Computed values

CrTaS4 (space group No. 65), -0.75% [010] uniaxial strain | PBEsol | density of states within about 0.2 eV of the Fermi energy 0.417 states/eV per atom | spin polarization near the Fermi level 36.52 % | highest spin magnetic moment among all atomic sites 2.384 μ_B | strain energy Es 0.682 meV atom⁻¹ | σ (uniaxial, tension positive) -1.466 GPa
PtCuGa6 (space group P-6m2) | LDA (remark: doubtful) | density of states within about 0.2 eV of the Fermi energy 0.395 states/eV per atom
Ca3Mg3Gd2 (space group No. 166), (0001) biaxial strain, ε = +2.4% | PBEsol (remark: doubtful) | density of states within about 0.2 eV of the Fermi energy 1.728 states/eV per atom | spin polarization near the Fermi level -32.91 %
Ga3AsSb2 (space group P3m1), +2.4% uniaxial strain along [1-100] | PBE | density of states within about 0.2 eV of the Fermi energy 0.031 states/eV per atom
PtPdNi2Ge4 (space group No. 6) | PBE | density of states within about 0.2 eV of the Fermi energy 0.271 states/eV per atom
Cs2PtAuO6 (space group Fm-3m) | revPBE | density of states within about 0.2 eV of the Fermi energy 1.263 states/eV per atom
HfMoNbN3 (space group No. 44) | r²SCAN (remark: doubtful: the average over energy may be far from the value at the Fermi level itself, and can even change the other way) | density of states within about 0.2 eV of the Fermi energy 0.283 states/eV per atom
InBP2 (space group No. 12) | PBE | density of states within about 0.2 eV of the Fermi energy 0.245 states/eV per atom
MAX-phase Ti2AlN, (10-10) biaxial strain, ε = +1% | LDA | density of states within about 0.2 eV of the Fermi energy 0.466 states/eV per atom
Au2Cu (space group No. 164), +1.5% biaxial strain in (0001), no Poisson relaxation | PBEsol | density of states within about 0.2 eV of the Fermi energy 0.299 states/eV per atom | average electron speed at the Fermi level 11.04 10⁵ m/s
PbSbO3 (space group Pm-3m) | PBE | density of states within about 0.2 eV of the Fermi energy 0.146 states/eV per atom
AuBiTe2 (space group P3m1) | PBE | density of states within about 0.2 eV of the Fermi energy 0.271 states/eV per atom | average electron speed at the Fermi level 4.060 10⁵ m/s
Ti2WGe6 (space group No. 21), +3% biaxial strain in (001), no Poisson relaxation | LDA | density of states within about 0.2 eV of the Fermi energy 0.347 states/eV per atom
famatinite Cu3SbS4 | r²SCAN+rVV10 (remark: doubtful) | density of states within about 0.2 eV of the Fermi energy 0.134 states/eV per atom
Hf4Al2CN (space group No. 164) | r²SCAN | density of states within about 0.2 eV of the Fermi energy 0.348 states/eV per atom
MnFe2Co2 (space group No. 69), (001) biaxial strain, ε = -2% | PBEsol | density of states within about 0.2 eV of the Fermi energy 1.364 states/eV per atom | spin polarization near the Fermi level -17.02 % | highest spin magnetic moment among all atomic sites 2.279 μ_B
PtNi5 (space group P2/m) | PBE | density of states within about 0.2 eV of the Fermi energy 1.668 states/eV per atom | spin polarization near the Fermi level -74.63 % | highest spin magnetic moment among all atomic sites 0.716 μ_B
D022 NbAl3, +3.6% strain along the [001] axis, no transverse cell relaxation | revPBE | density of states within about 0.2 eV of the Fermi energy 0.145 states/eV per atom
TiCoPtAl (space group No. 47) | r²SCAN | density of states within about 0.2 eV of the Fermi energy 0.724 states/eV per atom | average electron speed at the Fermi level 3.004 10⁵ m/s
α-Sn, +3% [111] uniaxial strain | r²SCAN | density of states within about 0.2 eV of the Fermi energy 0.044 states/eV per atom
ZrReS2Te2 (space group No. 187), at p = 2 GPa | r²SCAN+D3(BJ) | density of states within about 0.2 eV of the Fermi energy 0.886 states/eV per atom
Hf2MoTi2N5 (space group No. 44), in the unit cell of Hf2ZrTi2N5 | PBE | density of states within about 0.2 eV of the Fermi energy 0.556 states/eV per atom
Sr2TiTaO6 (space group P4/mmm), +2.25% shear strain between [110] and [001] | vdW-DF-C09 | density of states within about 0.2 eV of the Fermi energy 0.197 states/eV per atom | strain energy Es 1.738 meV atom⁻¹ | shear stress τ 2.030 GPa
ordered TiSe0.5S0.5 (space group No. 44), (100) biaxial strain, ε = -0.75% | PBEsol (remark: doubtful) | density of states within about 0.2 eV of the Fermi energy 0.213 states/eV per atom